DFT results

According to GGA-PBEsol, monoclinic Al3Sc2YN6 [C2/m, no. 12] has a hole mass (harmonic mean over directions) of 0.469 m_e, a shear modulus (Hill average) of 142.7 GPa, a Young's modulus (Hill average) of 349.0 GPa, a Poisson's ratio (Hill average) of 0.223 and a longitudinal speed of sound in a polycrystal of 9.374 km/s.
At the r²SCAN level, marcasite-type iron diphosphide [Pnnm, no. 58] (+4.5% biaxial strain in the (001) plane) (remark: doubtful) shows a hole mass (harmonic mean over directions) of 4.118 m_e.
At the vdW-DF2 level, tetragonal Pb2ZnO3 [P4/nmm, no. 129] shows a hole mass (harmonic mean over directions) of 0.830 m_e.
At the GGA-PBEsol level, scheelite thorium orthogermanate (+1.5% biaxial strain in the (001) plane) (remark: doubtful) shows a hole mass (harmonic mean over directions) of 1.710 m_e.
According to GGA-PBE, a 2D sheet of PbI2 (plumbous iodide) has a hole mass (harmonic mean over directions) of 1.312 m_e and a mean in-plane Young's modulus of the sheet of 13.35 N/m.
According to r²SCAN, tetragonal Sn2LaNaO6 [P4/mmm, no. 123] (remark: doubtful) has a hole mass (harmonic mean over directions) of 1.947 m_e.
According to GGA-PBE, Hf3ZrO8 [I-42m] (remark: doubtful) has a hole mass (harmonic mean over directions) of 1.250 m_e.
According to GGA-PBEsol, hexagonal VGaC2 [P6_3mc, no. 186] has a hole mass (harmonic mean over directions) of 0.507 m_e.
At the GGA-PBEsol level, monoclinic ordered YTa0.5Nb0.5O4 [C2, no. 5] (+2.4% biaxial strain in the (010) plane, other dimensions held) (remark: doubtful) shows a hole mass (harmonic mean over directions) of 1.711 m_e and an energy relative to the unstrained cell of 16.57 meV/atom.
At the GGA-PBEsol level, hexagonal AlCdY3S7 [P6_3, no. 173] (+1.5% biaxial strain in the (0001) plane) (remark: doubtful) shows a hole mass (harmonic mean over directions) of 0.998 m_e.
At the GGA-PBEsol level, monoclinic HfZr2GeO8 [Cm, no. 8] (remark: doubtful) shows a hole mass (harmonic mean over directions) of 5.733 m_e.
At the rSCAN level, greenockite (cadmium monosulfide) (+1.2% biaxial strain in the (11-20) plane) shows a hole mass (harmonic mean over directions) of 0.388 m_e. As measured, unstrained CdS (wurtzite, P63mc) has a hole mass of 0.8 m_e.
At the PBE+D3(BJ)+SOC level, rock-salt potassium bromide [Fm-3m, no. 225] shows a hole mass (harmonic mean over directions) of 1.376 m_e.
According to LDA, orthorhombic Pb2ScNbO6 (PSN) [Pmm2, no. 25] (remark: doubtful) has a hole mass (harmonic mean over directions) of 0.514 m_e.
At the GGA-PBE level, wurtzite zinc monoselenide [P6_3mc, no. 186] shows a hole mass (harmonic mean over directions) of 0.263 m_e. When ZnSe (F-43m) is measured, the hole mass is 0.6 m_e (density-of-states).
At the r²SCAN+rVV10 level, orthorhombic ordered CdS0.2Se0.6Te0.2 [Imm2, no. 44] shows a hole mass (harmonic mean over directions) of 0.259 m_e.
According to SCAN, pyrophanite (MnTiO3) [R-3] (+2% uniaxial strain along [0001], other dimensions held) has a hole mass (harmonic mean over directions) of 2.559 m_e and a largest spin moment on one atom of 4.426 μB. Experiment gives unstrained MnTiO3 (trigonal, R-3) an ordered moment of 4.55 μB (for Mn, 4.2 K).
According to vdW-DF-cx, rhombohedral ZnSiN2 (zinc silicon nitride) [R3m, no. 160] has a hole mass (harmonic mean over directions) of 0.582 m_e.
According to LDA, ZrSi5N8 [I-4] (remark: doubtful) has a hole mass (harmonic mean over directions) of 1.604 m_e.
According to GGA-PBEsol, delafossite ScCuO2 [R-3m] (at 6 GPa) (remark: doubtful) has a hole mass (harmonic mean over directions) of 0.840 m_e.
At the GGA-PBEsol level, chalcopyrite copper aluminium disulphide shows a hole mass (harmonic mean over directions) of 0.631 m_e. In the lab, it shows a hole mass of 1.1 m_e (single crystal, heavy holes, topmost valence band V1, from exciton translation mass 1.0-1.3, exciton reflectivity analysis).
At the r²SCAN level, monoclinic ordered Sn0.5Si0.5O2 [C2, no. 5] (remark: doubtful) shows a hole mass (harmonic mean over directions) of 5.129 m_e.
According to LDA, monoclinic Ge5SiP6 [Cm, no. 8] (+2.4% uniaxial strain along [100], other dimensions held) (remark: doubtful: the gap is so narrow that the bands may be inverted) has a hole mass (harmonic mean over directions) of 0.290 m_e.
According to r²SCAN+rVV10, monoclinic ordered InSe0.75S0.25 [Cm, no. 8] has a hole mass (harmonic mean over directions) of 0.253 m_e.